First-principles data

Crystal & System & Theory & Remark & Lowest principal elastic dipole moment at charge -1 and E$_F$ = E$_v$ (positive sign: defect expands the lattice) [eV] & Middle eigenvalue of the elastic dipole tensor, charge state -1, E$_F$ at the valence band maximum (positive for lattice expansion) [eV] & P$_{max}$(q = -1, E$_F$ = E$_{VBM}$), largest eigenvalue of the elastic dipole tensor (positive = expansion) [eV] \\
\hline
cubic gallium monophosphide & N$_{\mathrm{P}}$–O$_{\mathrm{P}}$ complex, in its lowest form at each charge & DD-r2SCAN & not checked against measurements & -27.7 & -22.8 & -9.4 \\
α-gallium mononitride & Pd$_{\mathrm{Ga}}$ center, in its lowest form at each charge & r2SCAN meta-GGA & not checked against measurements & 5.7 & 8.2 & 10.0 \\